Q: What does HISS give for a Re_Zr center in monoclinic zirconium dioxide (net spin 0 μB at charge -3 and 1 μB at charge -4, in a metastable form at charge -3) (remark: one charge is never the lowest (negative U); a lower electronic state was found; the host also self-traps holes; such values missed their lab check)?
A: The emission FWHM at 0 K for hole capture in charge state -4 is 0.51 eV.

Q: What does HSE06 on r2SCAN geometries give for an In atom (bonded to 6 O at 2.07 to 2.53 Å) in indium gallium oxide (amorphous, 1 In per 2 Ga) (defect-free, quenched sample 1) (remark: such values missed their lab check, which had only other elements; a learned potential made the glass)?
A: The indium-115 quadrupolar coupling C_Q is 255 MHz.

Q: What does r2SCAN-D4/SMD//B3LYP-D4 with 12 explicit outer waters give for the reaction [MoO2(C4H5O6)(OH)(H2O)](aq) ⇌ [MoO2(C4H4O6)(OH)(H2O)]⁻(aq) + H⁺(aq) (ligand, in any protonation state: L-tartrate) (remark: the same calculation in ωB97M-V/SMD missed its lab check; the method's mean absolute error on like measurements is 2.6 log units)?
A: The acid dissociation exponent at 25 °C is 2.7.

Q: What does r2SCAN give for a Zn atom (bonded to 5 O; to 4 O without the defect; 3.00 Å from the defect) at interstitial H (charge -1; as a hydroxyl; nearest metals Zn at 2.3 Å, Zn at 2.4 Å, Zn at 2.5 Å, In at 2.5 Å and Zn at 2.7 Å) in a-InGaZnO (In:Ga:Zn = 2:1:3) (remark: such values missed their lab check; a learned potential made the glass; it may ionize in a larger cell; metals trap two of the electrons, and in HSE06 such forms are almost never as stable as charge +1; includes a lasting rearrangement of the glass; the sign means little, as η is near 1)?
A: The ⁶⁷Zn quadrupole coupling constant (C_Q) is 14.3 MHz and the EFG tensor asymmetry is 0.92.

Task: estimate the PBEsol result for In,Ta co-doped antipolar orthorhombic Pbca ZrO2 with 12.5% In and 12.5% Ta on the cation sites (stress-free, one quasi-random Zr24In4Ta4O64 cell) (remark: not checked against measurements).
Answer: computed band gap Eg (counting any defect levels) 3.53 eV

Task: estimate the ωB97X-D3(BJ) result for gaseous Rh(CO)3(NO)⁻ (doublet, anion of: tricarbonyl(nitrosyl)rhodium).
Answer: ZPE correction 0.787 eV

Q: What does ωB97X-D3(BJ) give for the reactant complex of the gas-phase insertion NbI5 + SiH2 → Nb(SiH2I)I4 (singlet)?
A: The molar entropy at 298 K and 1 bar referenced to the isolated reactants is -157.3 J/(mol K), the length of the extra niobium-hydrogen bond connecting the two reaction partners is 1.92 Å, the Nb–H Mayer BO (additional inter-reactant bond) is 0.43 and the Hirshfeld partial charge summed over the first reactant's atoms is 0.13 e.

Task: estimate the ωB97X-D3(BJ) result for the reactant complex of the gas-phase abstraction RuCl2(CO)3 + H → RuCl(CO)3 + HCl (doublet).
Answer: length of the Ru–Cl bond that is cleaved in the reaction 2.31 Å, Mayer bond order of the reaction's scissile Ru–Cl bond 1.01, H-Cl internuclear distance for the bond formed in going from reactants to products 2.80 Å and MBO of the H–Cl bond that forms in the reaction 0.00

Q: What does DD-RSH-CAM give for an Al_i center in alpha-germanium monotelluride in R3m, #160 (remark: this charge state isn't settled)?
A: The nearest-neighbour distance dNN of Al (neighbour: Te), charge +3 is 2.67 Å and the nearest-neighbour distance dNN of Al (neighbour: Ge), charge +1 is 2.47 Å.

Q: What does rev-vdW-DF2 give for Co(tmeda)Cl adsorbed on Co/Si-terminated CoSi(100) precovered with 15.4 Si per nm² (1.56 nm² cell, tmeda: tetramethylethylenediamine) (remark: this method missed its lab check on clean surfaces; the surface itself rearranges; an adsorbed state may be short-lived; the layer is metastable; it binds differently on the clean surface)?
A: The adsorption energy penalty vs. the clean surface (positive = weaker binding) is 0.33 eV.

Task: estimate the LAK on r2SCAN geometries result for an In atom (with a share of the trapped electrons; neighbours O at 2.11, 2.20 and 2.20 Å; nearest metal Zn at 2.87 Å; 3.75 Å from the defect) at an O vacancy holding one H (charge -1; as H on metal; the missing O was bonded to 1 In and 2 Ga; nearest metals Ga at 1.7 Å, Ga at 1.8 Å, In at 2.5 Å, Ga at 3.4 Å and Zn at 3.4 Å) in amorphous InGaZnO4 (cooled at 270 K/ps) (remark: such values missed their lab check, which had only other elements; a learned potential made the glass; metals trap two of the electrons, and in HSE06 such forms are almost never as stable as charge +1; includes a lasting rearrangement of the glass).
Answer: indium-115 quadrupolar coupling C_Q -359 MHz and EFG tensor asymmetry 0.35

Task: estimate the rev-vdW-DF2 result for CH2C(C)CHCHC* → CHCHC* + CH2CC* on the Sc/Si-terminated ScSi(010) surface (lattice parameters c < a < b).
Answer: C–C separation in the transition state of the bond undergoing scission 2.07 Å, imaginary frequency of the transition state (magnitude, rigid slab) 294 1/cm, net Bader charge on the adsorbate in the activated complex -3.58 e and zero-point energy correction to the forward activation energy -0.12 eV

Q: What does harmonic transition-state theory on RPBE//rev-vdW-DF2 give for the reaction C2H2* → CHC* + H* on Ru(10-11)?
A: The 200 °C forward rate constant, log10(k/s⁻¹) is 7.9, the 300 °C forward rate constant, log10(k/s⁻¹) is 8.9, the 400 °C forward rate constant, log10(k/s⁻¹) is 9.6, the log10 of the site-normalized backward rate constant in s⁻¹ at unit coverages, 300 °C is 6.0 and the log10 of the reaction probability per gas-surface collision at 300 °C is 0.0.

Task: estimate the r2SCAN result for a Ti_Hf center in ordered Hf0.5Zr0.5O2 in Pc, #7 (an ordered alloy, in its lowest form at each charge) (remark: not checked against measurements).
Answer: relaxation volume of the defect with charge -2, electron chemical potential at the VBM 3.2 Å^3 and relaxation volume (charge state -2, electron reservoir at the CBM) -1.0 Å^3

Q: What does PBEsol on r2SCAN geometries give for [100](011) slip in molybdenum disilicide (MoSi2) in I4/mmm, #139 (between atomic planes 0.98 Å apart) (remark: not checked against measurements)?
A: The unstable SFE with out-of-plane relaxation only is 2101 mJ/m².

Task: estimate the LDA + Kubo-Greenwood on PBEsol geometries result for a random distribution of interstitial nitrogen in molybdenum (Mo) in Im-3m, #229 (3.0 per 100 lattice sites, atoms at rest, averaged over directions) (remark: not checked against measurements).
Answer: residual resistivity ρ0 19.0 micro-ohm cm and residual resistivity per unit defect concentration 6.3 μΩ cm per % of sites

Q: What does PBE0-D3(BJ)//ωB97X-D3(BJ) give for the vapor-phase elimination of atomic Br from HfOBr2 to give HfOBr (remark: not checked against measurements)?
A: The BDE(0 K) is 4.27 eV.

Q: What does transition-state theory on r2SCAN+rVV10 give for MoO2Cl2 adsorbed on pristine amorphous HfO2 (1.19 nm² cell, gas at 10 Pa) (remark: one patch of a glass that a learned potential made)?
A: The log10 of the equilibrium fractional coverage by the intact molecule at 250 °C, ignoring reactions is 0.0.

Task: estimate the optB88-vdW//rev-vdW-DF2 result for SiCl3F adsorbate on IrSi(011) with Si termination, indexed with axes b < a < c (remark: the same calculation in rev-vdW-DF2 missed its lab check).
Answer: Ead (negative = bound) -0.53 eV and E_f (vs. HF(g), SiH4(g), HCl(g), H2(g)) -4.29 eV

Q: What does HSE06 give for a Si atom (bonded to 2 Si at 2.35 Å and 2 Ge at 2.38 Å; 0.7 Å into the Si from the interface) in a stack of pseudomorphic Ge on Si(001) (remark: one small model of the interface)?
A: The IAO partial charge on Si in the ground state is 0.04 e.

Task: estimate the r2SCAN with HSE06 band edges + a polaron self-interaction correction result for a Sr_Si center in α-silicon nitride in P31c, #159 (on the 6c site with 4 N neighbours at a mean 1.74 Å, in the growth that favours it most, with chemical potentials relative to the elements of -2.25 eV for Sr and -1.6 eV for Si) (remark: not converged with the cell's size; not checked against measurements).
Answer: formation energy at the VBM for charge state -1 7.79 eV and E_form (EF at midgap) 4.73 eV

Q: What does LAK on r2SCAN geometries give for an O atom (bonded to 3 In; 3.16 Å from the defect) at an O vacancy (charge 0; the missing O was bonded to 3 In; nearest metals In at 1.8 Å, In at 1.8 Å, In at 2.5 Å, In at 3.4 Å and In at 3.7 Å) in In2O3 in the amorphous state (remark: such values missed their lab check; a learned potential made the glass)?
A: The NQCC C_Q for ¹⁷O is 5.27 MHz.

Q: What does PBEsol (partly with r2SCAN force constants) + T-matrix and Boltzmann transport give for Zr on C's site in 4H-SiC in P63mc (4H polytype, quasi-cubic (k) C site, charge +1, 1 unpaired electron, Zr relaxed off the site, no free-carrier scattering, averaged over directions) (remark: the same calculation in r2SCAN missed its lab check on dopants that give free carriers; the defect's scattering is probably a little low; leaves out scattering by the defect's spin or reorientation; from a small supercell, whose images affect the defect strongly)?
A: The lattice thermal conductivity κL (300 K, 1e17 defects/cm³) is 420 W/(m·K), the phononic thermal conductivity at 300 K with 1 × 10¹⁸ defects per cubic centimeter is 384 W/(m·K), the phonon thermal conductivity at 300 K and a defect density of 1 × 10¹⁹ cm⁻³ is 266 W/(m·K) and the κL at 300 K with 1 × 10²⁰ defects/cm³ is 123 W/(m·K).

Task: estimate the PBE0-D3(BJ)//ωB97X-D3(BJ) result for the gas-phase dissociative electron attachment e⁻ + AlMe(NEtMe) → Al(NEtMe) + CH3⁻ (remark: not checked against measurements).
Answer: thermochemical threshold at 0 K 1.81 eV

Q: What does PBE0-D3(BJ)/SMD//B3LYP-D4 give for the aqueous cleavage of the Si-N bond of Si(OH)3-NH2 (a cluster model of silicon nitride) by acetic acid (3 further explicit waters, etchant at 1 mol/L, associative path) (remark: this method missed its lab check; the change with temperature is unreliable; ωB97M-V's Si-N barriers are far below those from measured etch rates)?
A: The common logarithm of the transition-state theory (TST) rate per bond per second in 1 molar etchant at 80 °C is 8.2.

Task: estimate the rev-vdW-DF2 result for Al(N(CH3)2)3 adsorbed on Al/Sc-terminated Al3Sc(111) (remark: this method missed its lab check).
Answer: Ead (negative = bound) -2.03 eV and E_form using solid Al and CH4, NH3 and H2 gases as references 2.94 eV

Task: estimate the scalar-relativistic CCSD(T) result for an isolated pair of neutral Si and Ca atoms (lowest electronic state found, relative to the separate atoms) (remark: not checked against measurements).
Answer: interaction energy at a separation of 1 Å 81.39 eV, interaction energy at a separation of 1.1 Å 52.87 eV, interaction energy at a separation of 1.2 Å 34.62 eV, interaction energy at a separation of 1.3 Å 23.06 eV, interaction energy at a separation of 1.4 Å 15.70 eV and interaction energy at a separation of 1.5 Å 10.93 eV

Task: estimate the PBEsol + a wind-force scattering model result for the exchange of a host Pd atom with a neighboring Pd vacancy in palladium silicide (Pd2Si) in P-62m, #189 (2.97 Å jump with fractional vector 0.26, -0.26, 0, from the 3f Pd site to an equivalent one) (remark: the same calculation in r2SCAN missed its lab check; the crystal distorts easily, so it may depend on the cell; may depend on the cell's size; its sign is often wrong in transition metals).
Answer: K (= Z*w·ρ, j ∥ jump direction, negative along the electron flow) -151 micro-ohm cm

Task: estimate the r2SCAN+rVV10 result for polar orthorhombic (Pca21) Hf0.5Zr0.5O2 with Gd on 12.5% of the cation sites and compensating vacancies on 3.12% of the O sites ((111) film at -2% biaxial strain, one quasi-random Hf14Zr14Gd4O62 cell).
Answer: effective coordination number (ECN) of O 3.4 and average first-shell bond length of O 2.137 Å

Q: What does scalar-relativistic CCSD(T) give for a neutral C atom interacting with a neutral S atom in vacuum (lowest electronic state found, classical scattering by the repulsive part of the potential, by centre-of-mass energy) (remark: not checked against measurements)?
A: The σMT(E = 100 eV) is 1.97 Å², the σMT(E = 300 eV) is 1.01 Å² and the σMT(E = 1000 eV) is 0.407 Å².

Task: estimate the transition-state theory on rev-vdW-DF2//r2SCAN+rVV10 result for (diethylamino)trimethylsilane adsorbed on bare Cu(111) (0.88 nm² cell) (remark: this method missed its lab check on desorption).
Answer: Arrhenius activation energy of molecular desorption at 250 °C 0.62 eV, base-10 logarithm of the rate constant for desorption of the intact molecule in s⁻¹ at 150 °C 10.2, base-10 logarithm of the rate constant for desorption of the intact molecule in s⁻¹ at 250 °C 11.6 and base-10 logarithm of the rate constant for desorption of the intact molecule in s⁻¹ at 350 °C 12.6

Q: What does r2SCAN + spin-orbit coupling + Boltzmann transport with a constant mean free path give for ZrTiAs in I4/mmm, #139 (r2SCAN structure) (remark: the same calculation in r2SCAN missed its lab check; so anisotropic that a polycrystal's value can lie far from the mean)?
A: The low-field Hall coefficient R0 for H ∥ a at T = 295 K is 11.3 ×10⁻¹⁰ m³/C, the normal Hall coefficient at 295 K in a weak magnetic field parallel to c (negative for n-type conduction) is 3.19 ×10⁻¹⁰ m³/C and the directional mean of the ordinary Hall coefficient for ωcτ ≪ 1 at 295 K (RH < 0 for electrons) is 8.60 ×10⁻¹⁰ m³/C.